Calculated properties

When an added Hf atom (bonded to 6 O at 1.95 to 2.24 Å; 2.9 Å into the amorphous InGaZnO4 from the interface) at Hf on Ga's site with added H (charge +2; 2.3 Å into the amorphous InGaZnO4 from the interface) in a stack of a-HfO2 on a-InGaZnO4 is calculated with PBEsol ΔSCF on HSE06 geometries (remark: atoms' shifts narrowly missed their lab check; one small model of the interface; includes a wider rearrangement of the stack; the band offset between the layers probably has the wrong sign), the difference of the Hf 4f binding energy from that of gaseous HfF4 (the solid's counted from the valence band maximum of amorphous InGaZnO4, and the gas's from the vacuum level) is -10.28 eV.
When a Hf atom (bonded to 1 H at 1.99 Å and 6 O at 2.04 to 2.39 Å; bonded to the added H; 2.7 Å into the orthorhombic Hf0.5Zr0.5O2 from the electrode's outer plane that the polarization points towards) at H on O's site (1.9 Å into the orthorhombic Hf0.5Zr0.5O2 from the electrode's outer plane that the polarization points towards) in a stack of orthorhombic Hf0.5Zr0.5O2 between TiN(111) electrodes with 5.6 more O per nm² is calculated with PBEsol ΔSCF on r2SCAN geometries (remark: atoms' shifts narrowly missed their lab check; one small model of the interface; the oxide has a head-to-head domain wall; a final state screened by an electron from the metal, up to 1 eV under the poorly screened one; the oxide's binding energies are probably too high), the difference of the Hf 4f binding energy from that of gaseous HfF4 (the solid's counted from the Fermi level, and the gas's from the vacuum level) is -9.08 eV.